At the PBEsol+D3(BJ) level, LiZnSb (F-43m) shows a volume of 19.8 Å^3/atom. According to PBE+D3(BJ), Ge substituting for Ga (next to 4 As) in InGaPAs (P3m1) (1 in 9) (remark: doubtful: it includes the strain energy of another functional's geometry) has an energy of substitution of 1.16 eV. According to PBE+SOC, a (110) film of CdSe (about 8 Å thick, with S for the outermost Se) has an ionisation energy of 5.03 eV. According to SevenNet-0 (machine-learned potential), F incorporated on the O sublattice (2-fold site) in TaCu₂LaBa₂O₈ (P4/mmm) (1 in 16) has an energy of substitution of -0.87 eV.